Simulation summary

Within MACE-MPA-0 (machine-learned potential), a (11-20) slab of Zr2Pd3NiAl2 (P3m1) (4.2 Å thick) is found to have a surface energy of 1.65 J/m².
A (11-20) slab of Co3CuAl2 (P3m1) (7.8 Å thick) was studied in EAM (force field), where its surface energy equals 1.66 J/m².
Within HSE06 hybrid DFT, a (11-20) slab of MnPbTeO6 (P312) (7.7 Å thick) (remark: not the ground state) is found to have a surface energy of 1.05 J/m².
A (001) slab of ScTiIr (Pnma) (7.7 Å thick) was studied in DFT (PBEsol), where its surface energy equals 1.82 J/m².
Within r2SCAN meta-GGA, a (100) slab of InGa4Sb5 (Imm2) (4.4 Å thick) is found to have a surface energy of 0.44 J/m².
Within optB88-vdW, a (110) slab of TaMn (Pm-3m) (12.8 Å thick) (remark: doubtful: it includes the strain energy of another functional's geometry) is found to have a surface energy of 3.19 J/m².
A (11-20) slab of LaAuAsH (P3m1) (10.8 Å thick) was studied in HSE06 hybrid DFT (remark: doubtful: it includes the strain energy of another functional's geometry), where its surface energy equals 0.70 J/m².
A (110) slab of La4CSe3 (P2/c) (10.7 Å thick) was studied in PET-OMat-S (machine-learned potential), where its surface energy equals 0.67 J/m².
Within mBEEF, a (100) slab of Zr2TiN2 (C2/m) (9.2 Å thick) (remark: doubtful: it includes the strain energy of another functional's geometry) is found to have a surface energy of 2.59 J/m².
A (001) slab of AuCu3In (Imma) (12.7 Å thick) was studied in HSE06 hybrid DFT (remark: doubtful: it includes the strain energy of another functional's geometry), where its surface energy equals 1.09 J/m².
A (100) slab of BaZnAl3 (I-4m2) (8.9 Å thick) was studied in r2SCAN meta-GGA, where its surface energy equals 0.86 J/m².
Within r2SCAN+D3(BJ), the (10-10) surface of MgS (P63mc) (10.4 Å film) (remark: doubtful: it includes the strain energy of another functional's geometry) is found to have a surface energy of 1.12 J/m².
A (010) slab of MgPd6Zn5 (Cmmm) (18.4 Å thick) was studied in DFT (PBEsol), where its surface energy equals 1.61 J/m².
Within SG4, a (100) slab of SrAuP (I4_1md) (6.4 Å thick) (remark: doubtful: it includes the strain energy of another functional's geometry) is found to have a surface energy of 0.97 J/m².
A (100) slab of Cd5SSe4 (I-4) (19.1 Å thick) was studied in r2SCAN meta-GGA, where its surface energy equals 0.67 J/m².
A (100) slab of MgRh2Ni (I-4m2) (5.6 Å thick) was studied in vdW-DF (remark: doubtful: it includes the strain energy of another functional's geometry), where its surface energy equals 1.74 J/m².
Within CHGNet 0.3.0 (machine-learned potential), a (001) slab of rock-salt CrN (6.1 Å thick) (remark: not the ground state) is found to have a surface energy of 0.38 J/m².
Within HSE06 hybrid DFT, the (100) surface of CdSbP (C2) (4.4 Å film) is found to have a surface energy of 0.39 J/m².
Within DFT-LDA, a (110) slab of TlCuHfS3 (Cmcm) (3.5 Å thick) (remark: doubtful: it includes the strain energy of another functional's geometry) is found to have a surface energy of 1.02 J/m².
The (001) surface of LaCrF6 (Fm-3m) (12.6 Å film) was studied in PBEsol+U, where its surface energy equals 0.58 J/m².
A (001) slab of NbW6Mo5 (Immm) (13.4 Å thick) was studied in DFT (PBEsol), where its surface energy equals 3.37 J/m².
A (001) slab of LaFeAl4 (Pmma) (13.8 Å thick) was studied in DFT (PBEsol), where its surface energy equals 1.27 J/m².
Within r2SCAN+D3(BJ)-ATM, a (100) slab of AlBAs2 (P-4m2) (9.1 Å thick) is found to have a surface energy of 1.02 J/m².
Within MACE-MPA-0 (machine-learned potential), a (001) slab of HfZrCuSi4 (Cmcm) (5.5 Å thick) is found to have a surface energy of 1.85 J/m².
Within r2SCAN+SOC, a (10-10) slab of AuZn5 (P-62m) (16.5 Å thick) (remark: doubtful: it includes the strain energy of another functional's geometry) is found to have a surface energy of 1.00 J/m².
Within PET-OMat-S (machine-learned potential), a (110) slab of TiPdNiSn (F-43m) (8.8 Å thick) is found to have a surface energy of 1.18 J/m².
Within r2SCAN meta-GGA, the (11-20) surface of Ag3Cu4 (R-3m) (5.5 Å film) is found to have a surface energy of 1.24 J/m².
A (110) slab of MgNi2H3 (Cmce) (8.0 Å thick) was studied in r2SCAN meta-GGA, where its surface energy equals 1.07 J/m².
Within PET-OMAD-S (machine-learned potential), the (010) surface of BaAg (Pnma) (7.3 Å film) is found to have a surface energy of 0.42 J/m².
The (11-20) surface of CsScS2 (P63/mmc) (3.8 Å film) was studied in r2SCAN+rVV10, where its surface energy equals 0.37 J/m².
A (100) slab of AgCd2AlS4 (I-42m) (8.6 Å thick) was studied in DFT-LDA (remark: doubtful: it includes the strain energy of another functional's geometry), where its surface energy equals 0.80 J/m².
Within optB88-vdW, a (11-20) slab of Sr2P (R-3m) (8.8 Å thick) (remark: doubtful: it includes the strain energy of another functional's geometry) is found to have a surface energy of 0.64 J/m².